* Al2BiAs (I-42d), at 300 K: r²SCAN+rVV10 cubic anharmonic force as a percentage of the harmonic force at classical thermal displacements 17, percentage contribution of four-phonon processes to the scattering of heat-carrying phonons 11, coherence contribution to lattice thermal conductivity in percent 1
* EuBi₂O₄Cl (P4/mmm), T/K = 300: r2SCAN cubic anharmonic force as a percentage of the harmonic force at classical thermal displacements 15, percentage contribution of four-phonon processes to the scattering of heat-carrying phonons 10, coherence contribution to lattice thermal conductivity in percent 3
* perovskite PrRhO₃, T/K = 600: r2SCAN cubic anharmonic force as a percentage of the harmonic force at classical thermal displacements 23, percentage contribution of four-phonon processes to the scattering of heat-carrying phonons 14, coherence contribution to lattice thermal conductivity in percent 13
* InPO₄ (I4₁/amd), T/K = 600: r2SCAN cubic anharmonic force as a percentage of the harmonic force at classical thermal displacements 17, percentage contribution of four-phonon processes to the scattering of heat-carrying phonons 13, coherence contribution to lattice thermal conductivity in percent 16
* K₃HoSi₂O₇ (P6₃/mcm), T/K = 300: r2SCAN cubic anharmonic force as a percentage of the harmonic force at classical thermal displacements 15, percentage contribution of four-phonon processes to the scattering of heat-carrying phonons 16, coherence contribution to lattice thermal conductivity in percent 41
* Zn₄SeS₃ (R3m), T/K = 300: r2SCAN cubic anharmonic force as a percentage of the harmonic force at classical thermal displacements 21, percentage contribution of four-phonon processes to the scattering of heat-carrying phonons 15, coherence contribution to lattice thermal conductivity in percent 2
* Ni₂B (I4/mcm), T/K = 300: r2SCAN cubic anharmonic force as a percentage of the harmonic force at classical thermal displacements 16, percentage contribution of four-phonon processes to the scattering of heat-carrying phonons 10, coherence contribution to lattice thermal conductivity in percent 1
* Sc₂P₃N₇ (P-42₁m), T/K = 300: r2SCAN cubic anharmonic force as a percentage of the harmonic force at classical thermal displacements 11, percentage contribution of four-phonon processes to the scattering of heat-carrying phonons 9, coherence contribution to lattice thermal conductivity in percent 7